## tetragonal HfO₆Sr₂Zr (No. 87)
WC results
remark: doubtful
hole effective mass (harmonic mean over directions): 2.530 m_e